DFT results

MS-PBEl gives LaTiAs in P4/nmm an electronic density of states near the Fermi level (within about 0.2 eV) of 0.871 states/eV per atom. hybrid DFT (HSE06) gives Zn3Se2Te in P3m1 a heat of formation of -0.75 eV/atom. DD-RSH-CAM predicts that Ga2AlPSb2 in Imm2 has a calculated minimum direct energy gap of 1.365 eV. PET-OMat-S (machine-learned potential) predicts that Ir2MgAl intermetallic in P4/mmm has a heat of formation of -0.69 eV/atom. hybrid DFT (HSE06) predicts that In2GaAlSe4 (indium gallium aluminum selenide) in C2 has a calculated minimum direct energy gap of 2.328 eV. DFT (r2SCAN) gives Ba2MgCd3Ge4 in C222 a unit-cell parameter a of 6.637 Å, a b lattice parameter of 11.31 Å, a lattice constant c of 6.645 Å, a ρ of 6.173 g/cc, a mean distance to the closest neighbouring atom of 2.857 Å and a shortest Mg–neighbor distance in the first coordination shell of 2.765 Å. HSEsol predicts that Ta4Al3 intermetallic in P6/mmm has a volume of 16.2 A^3/atom. DFT (PBEsol) gives Cu4TiS4 (copper titanium sulfide) in I-42m a heat of formation of -0.66 eV/atom.